First-principles data

Ga2In5As7 (R3m, rhombohedral) / r2SCAN meta-GGA / computed HOMO-LUMO energy gap ΔEHL: 0.044 eV
AgCuFe2O4 (P-6m2), neutral Cu-on-Fe antisite, 32-atom cell / r2SCANh (remark: doubtful) / computed largest Eg near the Fermi energy: 0.500 eV / computed HOMO-LUMO energy gap ΔEHL: 0.500 eV / net magnetic moment of the simulation cell (spin only): 33 μB / highest spin magnetic moment among all atomic sites: 4.192 μB
SnPb2Mg2S5 (R-3m, rhombohedral) / GGA-PBEsol / formation energy from the elements: -0.86 eV atom⁻¹
B11 AuTi, Al on the Ti site (Al_{Ti}), site fraction 1/16 / r2SCAN meta-GGA / electronic density of states near the Fermi level (within about 0.4 eV): 0.566 states/eV per atom
ordered Ga0.375Al0.625P (R3m, rhombohedral), Pb on the Ga site (Pb_{Ga}) (site 1 of 3), site fraction 1/9 / TM / computed largest Eg near the Fermi energy: 1.035 eV / computed HOMO-LUMO energy gap ΔEHL: 0.000 eV
U2N2S (P-3m1, trigonal), neutral N interstitial (N_{i}), 30-atom supercell, referenced to the pure elements / PET-OMat-S (machine-learned potential) / ΔEf: 0.36 eV
In2AgAsSe2 (I-4m2, tetragonal) / r2SCAN+D3(BJ)-ATM / formation energy from the elements: -0.46 eV atom⁻¹
NiAuIn4 (P4/mmm), neutral In vacancy, 24-atom cell / r2SCAN meta-GGA / electronic density of states near the Fermi level (within about 0.4 eV): 0.394 states/eV per atom
TiRhP (P31m), neutral Rh-on-Ti antisite, 27-atom cell / HSE06 hybrid DFT / electronic density of states near the Fermi level (within about 0.4 eV): 0.410 states/eV per atom
In3Co2Zr3 (P31m, trigonal), neutral antisite Zr on the Co sublattice (Zr_{Co}), cell size N_atoms = 24 / r2SCAN meta-GGA / average nearest-neighbor outward relaxation at the defect site: 0.122 Å / maximum host-atom displacement: 0.174 Å
CuC3NH4I (P-1), sheet, 1 layer / PET-MAD-S 1.6+D3(BJ) (machine-learned potential) / cleavage energy Ecl: 0.24 J/m²
half-Heusler yttrium palladium bismuthide, neutral Bi vacancy (V_{Bi}), 24-atom supercell, referenced to the pure elements / GGA-PBEsol / ΔEf: 3.77 eV
GaNiCr4S8 (I-4m2, tetragonal), neutral S vacancy (V_{S}) (next to 3 Cr and 1 Ni), cell size N_atoms = 28 / r2SCAN meta-GGA (remark: doubtful) / average nearest-neighbor outward relaxation at the defect site: 0.182 Å / maximum host-atom displacement: 0.494 Å
BaMg2Au2 (I4/mmm), Ag substituting for Au, 1 in 10 / HSE06 hybrid DFT / electronic density of states near the Fermi level (within about 0.4 eV): 0.441 states/eV per atom
AlPd (P2_13, cubic), Cd on the Pd site (Cd_{Pd}), site fraction 1/32 / r2SCAN meta-GGA / electronic density of states near the Fermi level (within about 0.4 eV): 0.190 states/eV per atom
WV2Si2 (P4/mbm, tetragonal), (100)-oriented surface, 16.1 Å thick / N12 / work function: 4.37 eV
BiAuPtBaSb (P2_1/m, monoclinic), (010)-oriented surface, 4.8 Å thick / GGA-PBEsol / surface energy: 0.59 J/m²
Al3CuAg (P-3m1, trigonal) / r2SCAN meta-GGA / unit-cell parameter a: 4.225 Å / length of lattice vector c: 10.42 Å
NiHfSc (Pnma, orthorhombic), (001)-oriented surface, 11.4 Å thick / PET-OMat-S (machine-learned potential) / surface energy: 1.51 J/m²
Cu2SnSSe2 (Cmc21), (110) surface, 11.8 Å film / r2SCAN meta-GGA / surface energy: 0.38 J/m²
cadmium selenide (CdSe) (Fm-3m, cubic), I on the Se site (I_{Se}), site fraction 1/16 / r2SCAN meta-GGA / computed HOMO-LUMO energy gap ΔEHL: 0.000 eV
Nb2CSe2, Si substituting for C in a sheet, 1 in 9 / r2SCAN+SOC / work function: 5.21 eV
InCu3Ag2 (Cm, monoclinic), (010)-oriented surface, 9.1 Å thick / N12 (remark: doubtful: it includes the strain energy of another functional's geometry) / surface energy: 1.17 J/m²
ordered Ba0.25Sr0.75Po (Pm-3m, cubic) / PBEsol+D3 / cell volume per atom: 39.1 Å³/atom